Simulation summary

Q: What does DFT-PBEsol give for ScInS2 [P63/mmc] (remark: doubtful: the gap is so narrow that the bands may be inverted)?
A: The hole effective mass (harmonic mean over directions) is 0.256 mₑ.

Q: What does EV93 give for In₂BN₂P [Imm2] (remark: doubtful: the gap is so narrow that the bands may be inverted)?
A: The hole effective mass (harmonic mean over directions) is 0.127 mₑ.

Q: What does DFT-HSE06 give for ordered PbS₀.₅Se₀.₅ [P-4m2] (remark: doubtful)?
A: The hole effective mass (harmonic mean over directions) is 0.557 mₑ.

Task: estimate the r²SCAN+D3(BJ) result for LuZrSbO₆ [P312] (remark: doubtful).
Answer: hole effective mass (harmonic mean over directions) 1.641 mₑ

Task: estimate the DFT (LDA) result for GaAlS₃ [Cmc2₁].
Answer: hole effective mass (harmonic mean over directions) 0.751 mₑ

Task: estimate the DFT-r2SCAN result for B2NP [P-4m2].
Answer: hole effective mass (harmonic mean over directions) 0.276 mₑ

Task: estimate the DFT-r2SCAN result for BeCd₄S₅ [I-4m2].
Answer: hole effective mass (harmonic mean over directions) 0.405 mₑ

Task: estimate the optPBE-vdW result for ordered CsBeBr₀.₅Cl₂.₅ [Cm] (remark: doubtful).
Answer: hole effective mass (harmonic mean over directions) 4.123 mₑ

Task: estimate the r²SCAN-L result for ordered Al₂Sn₀.₅Si₀.₅S [I-4].
Answer: hole effective mass (harmonic mean over directions) 0.434 mₑ

Task: estimate the GAM result for LiAlS₂ [P-4m2] (remark: doubtful).
Answer: hole effective mass (harmonic mean over directions) 1.384 mₑ

Task: estimate the DFT (LDA) result for NaCl-type CsF (+1.6% strain along [001], no Poisson relaxation) (remark: doubtful).
Answer: hole effective mass (harmonic mean over directions) 1.901 mₑ

Task: estimate the HLE16 result for NaGaSe₂O₈ [C2/m] (remark: doubtful).
Answer: hole effective mass (harmonic mean over directions) 2.607 mₑ

Task: estimate the r²SCAN+rVV10 result for Hf2Sn2PtS10 [P-3m1].
Answer: hole effective mass (harmonic mean over directions) 1.761 mₑ

Q: What does DFT-r2SCAN give for Ba₂CaSnSe₄ [P2/m] (remark: doubtful)?
A: The hole effective mass (harmonic mean over directions) is 0.580 mₑ.

Task: estimate the SG4 result for CdSiBr₆ [R-3] (remark: doubtful).
Answer: hole effective mass (harmonic mean over directions) 1.133 mₑ

Q: What does r²SCAN+rVV10 give for MgGa₂O₄ [Cmcm] (remark: doubtful)?
A: The hole effective mass (harmonic mean over directions) is 1.541 mₑ.